At the DFT-HSE06 level, LaMoO3 in Pnma shows a net magnetic moment of 0.0 μB per atom.